First-principles data

Calculations on F2Pb (Fm-3m) (+1.5% biaxial strain in the (111) plane) with PET-OMAD-S (machine-learned potential) yield an E(ε) − E(0) of 1.901 meV/atom and an average in-plane stress (tensile positive) of 1.180 GPa. With GGA-PBE, we obtain for ordered Hf0.5Zr0.5C (P4/mmm) (+1% uniaxial strain along [001], other dimensions held) a density of states within about 0.2 eV of the Fermi energy of 0.141 states/eV per atom, an E(ε) − E(0) of 1.787 meV/atom and an applied uniaxial stress (σ > 0 for tension) of 4.550 GPa. With GGA-PBE, we obtain for AlNZr2 MAX phase (-2% biaxial strain in the (0001) plane) a unit-cell parameter a of 3.188 Å, a unit-cell edge length c of 14.63 Å, a density ρ of 5.760 g/cc, a mean NN distance of 2.438 Å, a minimum first-shell distance around N of 2.252 Å and a longest N–X distance (X = first-shell neighbor) of 2.252 Å. With GGA-PBEsol, we obtain for ordered Ba0.5Sr0.5TiO3 (Amm2) (+2% biaxial strain in the (001) plane) a lowest zone-centre optic mode frequency (negative when imaginary) of -186.0 cm-1, a relative permittivity εr (electronic contribution, averaged over directions) of 6.165 and an isotropically averaged refractive index n(λ → ∞) of 2.483. Experimentally, Ba0.5Sr0.5TiO3 (alloy, Pm-3m) has an electronic permittivity of 5.48 (298 K, square of refractive index, film deposited at 50% OMR, refractive index squared) and a refractive index of 2.45 (film, at 470 nm, 298 K). Calculations on Li2O6PTa (R-3) with r²SCAN yield a calculated direct band gap of 4.331 eV. With RPBE, we obtain for CPbSiSn (P3m1) (remark: doubtful) a Fermi velocity averaged over the Fermi surface of 7.224 10⁵ m/s. With GGA-PBE, we obtain for Cu2O3Sr (Cmmm) a density of states within about 0.2 eV of the Fermi energy of 0.311 states/eV per atom. With PBE+D3(BJ), we obtain for BiSbSeTe2 (Cm) (+1% biaxial strain in the (001) plane) (remark: doubtful: the gap is so narrow that the bands may be inverted) a harmonic mean of the directional hole effective masses of 0.096 m_0. With GGA-PBE, we obtain for C2SiTi (P3m1) (at 6 GPa) a unit-cell parameter a of 3.166 Å, a unit-cell edge length c of 10.55 Å, a density ρ of 3.624 g/cc, a mean NN distance of 1.928 Å, a minimum first-shell distance around C of 1.880 Å and a longest C–X distance (X = first-shell neighbor) of 2.069 Å. With rev-vdW-DF2, we obtain for Sc2GeSb2S7 (P-3m1) an electron effective mass m* of 0.48 m_0. Calculations on FeH6Pb2 (Fm-3m) with GGA-PBE yield a calculated direct band gap of 0.836 eV. With MACE-MPA-0+D3(BJ) (machine-learned potential), we obtain for GaAlAs2 (Pmn21) a θD from the mean sound velocity of 332.9 K. Calculations on ordered TaAs0.5P0.5 (P-6m2) (+3% uniaxial strain along [11-20]) with GGA-PBEsol yield a lowest zone-centre optic mode frequency (negative when imaginary) of 152.0 cm-1. Calculations on Ta3WSi2 (C2) with optB88-vdW (remark: doubtful: it includes the strain energy of another functional's geometry) yield a heat of formation of -0.34 eV per atom. With r²SCAN, we obtain for InGaBi2 (P3m1) a density of states within about 0.2 eV of the Fermi energy of 0.056 states/eV per atom. With GGA-PBEsol, we obtain for perovskite F3MnRb (Pm-3m) (-4.5% biaxial strain in the (001) plane) (remark: doubtful) a harmonic mean of the directional hole effective masses of 2.325 m_0 and an E(ε) − E(0) of 30.70 meV/atom.